compound & symmetry & system & functional & remark & magnetic moment [μB per atom] \\
\hline
rhombohedral Cu$_2$MoCl$_6$ & R$\bar{3}$ & two-dimensional structure, 1 monolayer & HSE06+D3(BJ) & - & 0.2 \\
PtNi5 & P4/mmm & (110) surface, 3.6 Å film & r²SCAN+rVV10 & - & 0.7 \\
TlFeBr3 & Pnma & (010) surface, 5.7 Å film & r2SCAN & - & 0.8 \\
cubic terbium hexaboride(111) & Pm$\bar{3}$m & film thickness 9.4 Å & PBEsol & - & 0.8 \\
RhCo & - & (110)-oriented slab, thickness ≈ 9 Å, indexed as {100} in the underlying cubic cell, Nb substituted for the outermost Co & HSE06 & - & 0.8 \\
copper(II) molybdate-III(001) & - & film thickness 17.4 Å & PBEsol & not the ground state; doubtful: two programs disagree under PBEsol & 0.1 \\
L12 Fe$_3$Ga(311) & Pm$\bar{3}$m & film thickness 4.3 Å & PBEsol & - & 1.8 \\
trigonal Ir$_2$RhCo$_3$(11$\bar{2}$0) & P3m1 & film thickness 5.3 Å & r2SCAN & - & 1.2 \\
NbRh & - & (101)-oriented slab, ~11 Å thick, outermost Nb replaced by V & r2SCAN & - & 0.4 \\
MnNi3Ga & - & (110) film, about 8 Å thick (on the ordered crystal's own axes) & HSE06 & - & 1.2 \\
molybdenum(IV) oxide & - & (111)-oriented slab, approximately 8 Å thick & LDA & doubtful & 0.2 \\
tetragonal GdZnSn$_2$ & P4/nmm & - & HSE06 & - & 1.8 \\